[HSE06] orthorhombic NaPaPuS₄ (space group Imma): calculated smallest direct band-gap energy Eg,dir = 1.63 eV
[HSE06] BiRuO4 (space group Pc): calculated smallest direct band-gap energy Eg,dir = 1.45 eV
[HSE06] triclinic C₂₂H₁₄O (space group P1̄): calculated smallest direct band-gap energy Eg,dir = 3.29 eV, calculated band gap with SOC = 3.22 eV
[HSE06] orthorhombic RbUReO₆ (space group Imm2): calculated smallest direct band-gap energy Eg,dir = 0.85 eV
[r2SCAN+rVV10] monoclinic Na₂CaOsCl₈ (space group P2/m): calculated smallest direct band-gap energy Eg,dir = 0.72 eV, calculated band gap with SOC = 0.55 eV
[HSE06] rhombohedral Pa₆NpN₁₂ (space group R3̄): calculated smallest direct band-gap energy Eg,dir = 2.86 eV
[HSE06] tetragonal Ba₂HoUO₆ (space group I4/m) (remark: 4f levels left out): calculated smallest direct band-gap energy Eg,dir = 4.03 eV
[HSE06] hexagonal potassium enneahydridorhenate (space group P6̄2m): calculated smallest direct band-gap energy Eg,dir = 6.52 eV, calculated band gap with SOC = 6.33 eV, calculated lowest direct bandgap including spin-orbit interaction = 6.41 eV
[HSE06] berthierite (FeSb₂S₄): calculated smallest direct band-gap energy Eg,dir = 1.82 eV, calculated band gap with SOC = 1.74 eV
[r²SCAN] La2ZnPtO6 (space group P21/c): calculated smallest direct band-gap energy Eg,dir = 2.11 eV, calculated band gap with SOC = 2.00 eV
[HSE06] orthorhombic CuZrTiS₄ (space group Imma): calculated smallest direct band-gap energy Eg,dir = 0.49 eV
[HSE06] RbCaZrF7 (space group Cmcm): calculated smallest direct band-gap energy Eg,dir = 8.45 eV, calculated band gap with SOC = 8.44 eV
[HSE06] β-Tl₂UO₂(TeO₃)₂: calculated smallest direct band-gap energy Eg,dir = 3.28 eV, calculated band gap with SOC = 3.06 eV, calculated lowest direct bandgap including spin-orbit interaction = 3.08 eV
[HSE06] monoclinic K₃ScIn₂O₆ (space group C2/m): calculated smallest direct band-gap energy Eg,dir = 4.48 eV, calculated band gap with SOC = 4.23 eV
[HSE06] C13H13NOS (space group Pc): calculated smallest direct band-gap energy Eg,dir = 4.33 eV, calculated band gap with SOC = 4.30 eV
[r2SCAN+U] monoclinic Ba₂PrWO₆ (space group C2/m) (remark: 4f levels left out): calculated smallest direct band-gap energy Eg,dir = 1.13 eV, calculated band gap with SOC = 1.01 eV